Simulation summary

Within r²SCAN+rVV10//rev-vdW-DF2, the reaction SiI2CH3* → SiICH3* + I* on Mo/Si-terminated tetragonal MoSi2(110) (remark: not checked against measurements) is found to have a ΔE_rxn (species adsorbed separately) of 0.17 eV.

the reaction SiI* + H* → HI* + Si* on Si/Ti-terminated Ti5Si3(0001) was studied in RPBE//rev-vdW-DF2 (remark: not checked against measurements; the program warned about an electronic state), where its ΔE_rxn (species adsorbed separately) equals 2.10 eV.

the reaction Co(tmeda)* → Co* + tmeda* on Co/Si-terminated CoSi2(110) (tmeda: tetramethylethylenediamine) was studied in RPBE//rev-vdW-DF2 (remark: this method puts whole depositions too far uphill), where its ΔE_rxn (species adsorbed separately) equals -0.69 eV.

Within rev-vdW-DF2, the reaction HfNCl3* → HfCl3* + N* on Hf/N-terminated HfN(100) (remark: this method puts whole depositions too far uphill) is found to have a ΔE_rxn (species adsorbed separately) of 2.89 eV.

The reaction Ge-S + H2S → Ge-SH + H-S of one molecule with one Ge-S bond in GeS₂ (amorphous) (at one 2.21 Å bond picked as typical, with the attacked Ge bonded to 4 S, and the leaving S to 2 Ge at an angle of 98° to the bond) was studied in rev-vdW-DF2 on r²SCAN+rVV10 geometries (remark: the same calculation in r2SCAN+rVV10 missed its lab check on reaction energies; a learned potential made the glass), where its reaction energy ΔE referenced to the isolated molecule and the bare glass, negative if favorable equals 0.58 eV.

The ligand transfer F* + Al(CH3)3 → CH3* + AlF(CH3)2, which hands CH3 to a top Zr atom (originally bonded to 6 F; already with 1 CH3 in place of as many F) on β-ZrF₄(100) surface (1.54 nm² cell) was studied in ωB97M-V//r²SCAN+rVV10 (remark: not checked against measurements; the product has a lower form), where its reaction energy from the most strongly bound state found to the separated products equals 2.18 eV.

the reaction Al(CH3)2Cl* → Al(CH3)Cl* + CH3* on Al/Cu-terminated θ-CuAl2(101) was studied in r²SCAN+rVV10//rev-vdW-DF2 (remark: this method puts whole depositions too far uphill), where its ΔE_rxn (species adsorbed separately) equals -0.02 eV.

Within r²SCAN+rVV10, the reaction O-H* + O-SiH2(NEt2)* → (O)2SiH2* + HNEt2 (later ligand exchange; following O-H* + SiH2(NEt2)2 → O-SiH2(NEt2)* + HNEt2; the grafted Si is bonded to one O of the surface) on SiO₂(101) (α-cristobalite, 4.9 single silanols/nm²) (1.63 nm² cell) (remark: not checked against measurements) is found to have an energy of the separated products relative to the initial state of 0.27 eV, an energy of reaction to the adsorbed products, without desorption of -0.01 eV and a desorption energy of the gas-phase product of 0.28 eV.

Within r²SCAN+rVV10//rev-vdW-DF2, the reaction Al(acac)* → Al* + acac* on Al-terminated NiAl(100) (acac: acetylacetonate) (remark: this method puts whole depositions too far uphill) is found to have a ΔE_rxn (species adsorbed separately) of -0.66 eV.

The reaction Ge-Se + NH3 → Ge-NH2 + H-Se of one molecule with one Ge-Se bond in GeSe (amorphous) (mean over 3 typical bonds) was studied in rev-vdW-DF2 on r²SCAN+rVV10 geometries (remark: the same calculation in r2SCAN+rVV10 missed its lab check on reaction energies; a learned potential made the glass; many such bonds gave no path; at some sites the attacked bond doesn't fully break), where its reaction energy ΔE referenced to the isolated molecule and the bare glass, negative if favorable equals 1.15 eV.

the reaction Hf(CH₃O)* → Hf* + CH₃O* on Si-terminated HfSi(210) (axes b < c < a) was studied in RPBE//rev-vdW-DF2 (remark: this method puts whole depositions too far uphill), where its ΔE_rxn (species adsorbed separately) equals 0.83 eV.

Within rev-vdW-DF2, the dissociation of adsorbed CH₃OH into adsorbed CH₃O and H on CH₂CHCH₂-precovered Mo(321) (2.7 CH₂CHCH₂ per nm²) (1.11 nm² cell) (remark: not checked against measurements; the layer rearranges into a higher form than its reference, and a lower one may exist) is found to have a ΔE_rxn (species adsorbed separately) of -1.75 eV.

Within RPBE//r²SCAN+rVV10, the etch step *Al + *NH + HCl(g) + H2O(g) → *Al-Cl + *NH-H + H2O(g) (HCl splitting its H-Cl bond over Al and NH, with H2O as the proton's relay) on AlN(10-10), with one NH2 on each top Al and one H on each top N (0.93 nm² cell) (remark: not checked against measurements) is found to have a reaction energy from separated reactants to separated products of 2.30 eV.

Within r²SCAN on r²SCAN+rVV10 geometries, the reaction Al-O + HCl → Al-Cl + H-O of one molecule with one Al-O bond in Al₂SiO₅ (amorphous) (at one 1.75 Å bond picked as typical, with the attacked Al bonded to 4 O, and the leaving O to 1 Si and 2 Al at angles of 116° and 150° to the bond) (remark: the same calculation in r2SCAN+rVV10 missed its lab check on reaction energies; a learned potential made the glass; other bonds change too; the search is unsure in glasses with a metal; the attacked bond doesn't fully break) is found to have a reaction energy ΔE referenced to the isolated molecule and the bare glass, negative if favorable of 2.72 eV.

The etch step (*Cl)(*SH)2ZnCl → the surface without it + ZnCl2(g) (ZnCl2 leaving; once the site has reacted with 2 HCl) on bare zinc-blende ZnS(110) (1.22 nm² cell) was studied in r²SCAN+rVV10 (remark: not checked against measurements), where its energy of reaction with the products at infinite separation equals 1.24 eV.

The reaction Si-H + CH3OH → Si-OCH3 + H2 of one molecule with one Si-H bond in hydrogenated amorphous silicon carbide (SiC:H) with 42% H (modelled as Si40C44H60) (at one 1.5 Å bond picked for a low transition state and for a low product, with the attacked Si bonded to 1 H and 3 C, and the leaving H to 1 Si) was studied in r²SCAN+rVV10 (remark: this method missed its lab check on reaction energies; the glass is a bond-switching model), where its reaction energy (relative to the gas-phase molecule and pristine glass, by-product in the gas phase, negative if exothermic) equals -1.08 eV.

SiH₃CH₃* → CH₃* + SiH₃* on Cl-precovered, Si-terminated TaSi₂(10-12) (9.2 Cl/nm²) (1.53 nm² cell) was studied in rev-vdW-DF2 (remark: not checked against measurements; the surface itself rearranges; the layer rearranges into a higher form than its reference, and a lower one may exist; the layer has a lower arrangement that the search missed; may include a further rebuilding of the surface; the layer is metastable), where its ΔE_rxn (species adsorbed separately) equals 1.25 eV.

the reaction SiF3CH3* → CH3* + SiF3* on Si-terminated Mo5Si3(110) was studied in r²SCAN+rVV10//rev-vdW-DF2 (remark: not checked against measurements), where its ΔE_rxn (species adsorbed separately) equals -0.46 eV.

Within RPBE//rev-vdW-DF2, the Ir(100) surface step *Ir(acac)2 → *Ir(CH₃C(O)CHC(CH₂)O)(acac) + *H (acac: acetylacetonate) (remark: this method puts whole depositions too far uphill) is found to have a ΔE_rxn (species adsorbed separately) of -0.40 eV.

Within RPBE//rev-vdW-DF2, the reaction CH3CHCH2* → CH3CCH2* + H* on Al/Cu-terminated η2-CuAl(001) (axes b < c < a) (remark: not checked against measurements) is found to have a ΔE_rxn (species adsorbed separately) of 0.78 eV.

The reaction Si-O + CH3OH → Si-OCH3 + H-O of one molecule with one Si-O bond in silicon oxycarbide (amorphous, 9 at% C, 0 at% H, model formula Si₄₂C₁₀O₆₄) (at one 1.66 Å bond picked as typical, with the attacked Si bonded to 3 O and 1 C, and the leaving O to 2 Si at an angle of 129° to the bond) was studied in r²SCAN+rVV10 (remark: this method missed its lab check on reaction energies; the glass is a bond-switching model), where its reaction energy ΔE referenced to the isolated molecule and the bare glass, negative if favorable equals 0.62 eV.

the dissociation of adsorbed Al(CH₃)Cl₂ into adsorbed Al(CH₃)Cl and Cl on Co(0001) was studied in r²SCAN+rVV10//rev-vdW-DF2 (remark: this method puts whole depositions too far uphill; a bond is so stretched that an adsorbate may be little more than its pieces), where its ΔE_rxn (species adsorbed separately) equals -0.09 eV.

Within rev-vdW-DF2//r²SCAN+rVV10, the reaction Ge2H6(g) → Ge2H5* + H* (dissociative adsorption) at facing atoms of two dimer rows (bare Si and bare Si) on bare Si(001) slab with 2×1 surface periodicity (2.36 nm² cell) (remark: not checked against measurements; a state with two lone dangling bonds may have a lower, spin-polarized form) is found to have a reaction energy ΔEr with respect to the isolated reactants of -2.16 eV.

Within r²SCAN+rVV10//rev-vdW-DF2, the dissociation of adsorbed CH₃CH₂OH into adsorbed CH₃CHOH and H on Rh(111) with 1.9 preadsorbed Cp ligands per nm² (1.57 nm² cell) (remark: not checked against measurements; the slab's lower magnetic state isn't used) is found to have a ΔE_rxn (species adsorbed separately) of -0.21 eV.

the reaction Si₂H₆* + Cl* → SiH₃SiH₂* + HCl* on Ru(0001) precovered with 5.9 Cl per nm² (1.02 nm² cell) was studied in rev-vdW-DF2 (remark: not checked against measurements; an adsorbate has partly split; it may split as it lands), where its ΔE_rxn (species adsorbed separately) equals 0.42 eV.

Within rev-vdW-DF2, the reaction HI* → H* + I* on Si-terminated tetragonal WSi2(112) precovered with 6.4 I per nm² (1.24 nm² cell) (remark: not checked against measurements; the surface itself rearranges) is found to have a ΔE_rxn (species adsorbed separately) of -0.92 eV.

the reaction AlClI* → AlCl* + I* on Al-terminated D023-ZrAl3(110) was studied in r²SCAN+rVV10//rev-vdW-DF2 (remark: this method puts whole depositions too far uphill), where its ΔE_rxn (species adsorbed separately) equals -0.04 eV.

Within r²SCAN+rVV10, the reaction NH2* + H* → NH3(g) (recombinative desorption) at two neighbouring top atoms (Ga-NH2 and Ga-H) on otherwise H-covered Al₀.₅Ga₀.₅N(0001) (H on three top atoms in four, 1.02 nm² cell) (remark: not checked against measurements; one random arrangement of the alloy; the initial surface has a lower form; the surface rearranged as it relaxed) is found to have an energy of the separated products relative to the initial state of 3.03 eV and an energy of reaction to the adsorbed products, without desorption of 1.19 eV.

The etch step (*Ge)SiBr3 + Br(g) → *Ge• + SiBr4(g) (Br• breaking the last Si-Ge back bond, from the Si side) on Ge(111):H with one H per top Ge (1.25 nm² cell) was studied in HSE06-D3(BJ)//r²SCAN+rVV10 (remark: not checked against measurements; without the halogen atom's spin-orbit coupling), where its energy of reaction at the most favorable site found, from isolated reactants to desorbed products equals -0.65 eV.

The reaction AlMe3 → AlMe2* + Me* (dissociative adsorption) on bare Cu2O(111) (1.24 nm² cell) was studied in RPBE//r²SCAN+rVV10 (remark: not checked against measurements; the reference surface relaxed to a lower form), where its reaction energy ΔEr with respect to the isolated reactants equals -0.92 eV.

The etch step (*Si)SiCl3 → *SiCl + SiCl2(g) (SiCl2 leaving; once the site has reacted with 2 Cl2) on Si0.5Ge0.5(100)-(2×1), with one Cl on each dimer atom (at the Si that starts bonded to Cl at 2.05, Cl at 2.05, Cl at 2.06 and Si at 2.46 Å, whose 2.06 Å bond breaks, whose 2.46 Å bond breaks, 1.22 nm² cell) was studied in HSE06-D3(BJ)//r²SCAN+rVV10 (remark: r2SCAN+rVV10 missed its lab check on desorption; includes the strain of a crowded layer; may include the relief of strain in an etched pit; one random arrangement of the alloy), where its reaction energy (products separated) equals 1.18 eV and its desorption energy of the gas-phase product equals 0.49 eV.

The reaction OMe* + H* → MeOH (ligand's removal by adsorbed hydrogen; following MeOH → OMe* + H*) on bare Ta(110) (1.23 nm² cell) was studied in rev-vdW-DF2//r²SCAN+rVV10 (remark: not checked against measurements), where its E_rxn to fully separated products equals 3.27 eV, its pre-desorption reaction energy (to adsorbed products) equals 2.38 eV and its desorption energy of the gaseous product equals 0.90 eV.